TASK run on TaPd2 in #71 (remark: not checked against measurements) finished: AFS (sum of spin-up and spin-down) = 31.6 Å⁻², ⟨vF⟩ = 6.44 ×10⁵ m/s, density of states at the Fermi level = 0.532 states/(eV atom)
r2SCAN meta-GGA run on CrB-type HfAl in #63 (remark: not checked against measurements) finished: AFS (sum of spin-up and spin-down) = 24.3 Å⁻², ⟨vF⟩ = 6.00 ×10⁵ m/s, density of states at the Fermi level = 0.512 states/(eV atom)
DFT (PBEsol) run on metallic lead in #225 (remark: not checked against measurements; the lattice has imaginary phonons at 295 K in one or more functionals) finished: AFS (sum of spin-up and spin-down) = 38.5 Å⁻², ⟨vF⟩ = 14.7 ×10⁵ m/s, density of states at the Fermi level = 0.499 states/(eV atom)
RPBE run on cubic Laves phase CuBe2 (remark: not checked against measurements) finished: AFS (sum of spin-up and spin-down) = 22.8 Å⁻², ⟨vF⟩ = 8.92 ×10⁵ m/s, density of states at the Fermi level = 0.154 states/(eV atom)
RPBE run on Pd3In in #221 (remark: not checked against measurements) finished: AFS (sum of spin-up and spin-down) = 29.4 Å⁻², ⟨vF⟩ = 5.26 ×10⁵ m/s, density of states at the Fermi level = 0.870 states/(eV atom)
r2SCAN meta-GGA run on L10 CuAu (remark: not checked against measurements; the lattice has imaginary phonons at 295 K in one or more functionals) finished: AFS (sum of spin-up and spin-down) = 38.4 Å⁻², ⟨vF⟩ = 12.4 ×10⁵ m/s, density of states at the Fermi level = 0.281 states/(eV atom)
RPBE run on Pt2CuIn in #123 (remark: not checked against measurements) finished: AFS (sum of spin-up and spin-down) = 19.0 Å⁻², ⟨vF⟩ = 7.58 ×10⁵ m/s, density of states at the Fermi level = 0.285 states/(eV atom)
RPBE run on Hf2Pd2In in #127 (remark: not checked against measurements; the lattice has imaginary phonons at 295 K in one or more functionals) finished: AFS (sum of spin-up and spin-down) = 18.1 Å⁻², ⟨vF⟩ = 4.76 ×10⁵ m/s, density of states at the Fermi level = 0.534 states/(eV atom)
r2SCAN+SOC run on CaCu4In in #216 (remark: not checked against measurements) finished: AFS (sum of spin-up and spin-down) = 25.8 Å⁻², ⟨vF⟩ = 6.26 ×10⁵ m/s, density of states at the Fermi level = 0.472 states/(eV atom)
r2SCAN meta-GGA run on C15 Al2Sc in Fd-3m (remark: not checked against measurements) finished: AFS (sum of spin-up and spin-down) = 22.1 Å⁻², ⟨vF⟩ = 4.93 ×10⁵ m/s, density of states at the Fermi level = 0.561 states/(eV atom)
RPBE run on L12 HfRh3 (remark: not checked against measurements) finished: AFS (sum of spin-up and spin-down) = 41.1 Å⁻², ⟨vF⟩ = 5.08 ×10⁵ m/s, density of states at the Fermi level = 0.959 states/(eV atom)
LAK run on B2 TiRh in #221 (remark: not checked against measurements; the lattice has imaginary phonons at 295 K in one or more functionals) finished: AFS (sum of spin-up and spin-down) = 56.4 Å⁻², ⟨vF⟩ = 4.25 ×10⁵ m/s, density of states at the Fermi level = 1.36 states/(eV atom)
TASK run on cubic Laves phase Al2Y (remark: not checked against measurements) finished: AFS (sum of spin-up and spin-down) = 16.7 Å⁻², ⟨vF⟩ = 5.72 ×10⁵ m/s, density of states at the Fermi level = 0.465 states/(eV atom)
TASK run on AlB2-type tantalum diboride (remark: not checked against measurements) finished: AFS (sum of spin-up and spin-down) = 53.1 Å⁻², ⟨vF⟩ = 10.7 ×10⁵ m/s, density of states at the Fermi level = 0.299 states/(eV atom)
r2SCAN meta-GGA run on hexagonal Laves phase ScOs2 (remark: not checked against measurements) finished: AFS (sum of spin-up and spin-down) = 28.4 Å⁻², ⟨vF⟩ = 3.71 ×10⁵ m/s, density of states at the Fermi level = 0.882 states/(eV atom)
RPBE run on MgCu2-type Al2Ca (remark: not checked against measurements) finished: AFS (sum of spin-up and spin-down) = 26.4 Å⁻², ⟨vF⟩ = 8.24 ×10⁵ m/s, density of states at the Fermi level = 0.452 states/(eV atom)
LAK run on CsCl-type ScRu (remark: not checked against measurements) finished: AFS (sum of spin-up and spin-down) = 45.6 Å⁻², ⟨vF⟩ = 7.83 ×10⁵ m/s, density of states at the Fermi level = 0.667 states/(eV atom)
HSE06 hybrid DFT run on Heusler LiNi2Sn (remark: not checked against measurements; the lattice has imaginary phonons at 295 K in one or more functionals; this method has a lower state, which isn't used) finished: AFS (sum of spin-up and spin-down) = 41.6 Å⁻², ⟨vF⟩ = 8.60 ×10⁵ m/s, density of states at the Fermi level = 0.408 states/(eV atom)
DFT (PBEsol) run on CaC2-type yttrium dicarbide (remark: not checked against measurements) finished: AFS (sum of spin-up and spin-down) = 30.0 Å⁻², ⟨vF⟩ = 10.4 ×10⁵ m/s, density of states at the Fermi level = 0.252 states/(eV atom)
HSE06 hybrid DFT run on rock-salt TaC in Fm-3m (remark: not checked against measurements) finished: AFS (sum of spin-up and spin-down) = 43.7 Å⁻², ⟨vF⟩ = 11.6 ×10⁵ m/s, density of states at the Fermi level = 0.262 states/(eV atom)
LAK run on Al5W in #182 (remark: not checked against measurements) finished: AFS (sum of spin-up and spin-down) = 12.6 Å⁻², ⟨vF⟩ = 8.42 ×10⁵ m/s, density of states at the Fermi level = 0.154 states/(eV atom)
r2SCAN+SOC run on CaPt2Ge2 in #129 (remark: not checked against measurements; the lattice has imaginary phonons at 295 K in one or more functionals) finished: AFS (sum of spin-up and spin-down) = 20.8 Å⁻², ⟨vF⟩ = 6.00 ×10⁵ m/s, density of states at the Fermi level = 0.419 states/(eV atom)
r2SCAN+SOC run on Ni2NbAl in #225 (remark: not checked against measurements; the lattice has imaginary phonons at 295 K in one or more functionals) finished: AFS (sum of spin-up and spin-down) = 24.3 Å⁻², ⟨vF⟩ = 3.88 ×10⁵ m/s, density of states at the Fermi level = 0.536 states/(eV atom)
LAK run on Re3B in #63 (remark: not checked against measurements; the lattice has imaginary phonons at 295 K in one or more functionals) finished: AFS (sum of spin-up and spin-down) = 32.5 Å⁻², ⟨vF⟩ = 5.30 ×10⁵ m/s, density of states at the Fermi level = 0.544 states/(eV atom)
TASK run on Al2Ti in #65, with lattice parameters ordered a < b (remark: not checked against measurements) finished: AFS (sum of spin-up and spin-down) = 16.3 Å⁻², ⟨vF⟩ = 5.45 ×10⁵ m/s, density of states at the Fermi level = 0.325 states/(eV atom)
TASK run on RhSi in Pnma (remark: not checked against measurements) finished: AFS (sum of spin-up and spin-down) = 11.3 Å⁻², ⟨vF⟩ = 4.10 ×10⁵ m/s, density of states at the Fermi level = 0.256 states/(eV atom)
r2SCAN meta-GGA run on Ca2MgPt2 in #71 (remark: not checked against measurements) finished: AFS (sum of spin-up and spin-down) = 20.8 Å⁻², ⟨vF⟩ = 7.59 ×10⁵ m/s, density of states at the Fermi level = 0.411 states/(eV atom)
HSE06 hybrid DFT run on LiCu2Si in #225 (remark: not checked against measurements) finished: AFS (sum of spin-up and spin-down) = 33.6 Å⁻², ⟨vF⟩ = 13.1 ×10⁵ m/s, density of states at the Fermi level = 0.186 states/(eV atom)
HSE06 hybrid DFT run on Re2C in P63/mmc (remark: not checked against measurements) finished: AFS (sum of spin-up and spin-down) = 27.3 Å⁻², ⟨vF⟩ = 9.81 ×10⁵ m/s, density of states at the Fermi level = 0.200 states/(eV atom)
DFT (PBEsol) run on half-Heusler MgCuSn (remark: not checked against measurements) finished: AFS (sum of spin-up and spin-down) = 28.8 Å⁻², ⟨vF⟩ = 10.8 ×10⁵ m/s, density of states at the Fermi level = 0.335 states/(eV atom)
r2SCAN meta-GGA run on MoIr3 in P63/mmc (remark: not checked against measurements) finished: AFS (sum of spin-up and spin-down) = 33.3 Å⁻², ⟨vF⟩ = 5.77 ×10⁵ m/s, density of states at the Fermi level = 0.568 states/(eV atom)
HSE06 hybrid DFT run on nickel monosilicide in #59, with lattice parameters ordered a < b (remark: not checked against measurements) finished: AFS (sum of spin-up and spin-down) = 22.6 Å⁻², ⟨vF⟩ = 8.81 ×10⁵ m/s, density of states at the Fermi level = 0.198 states/(eV atom)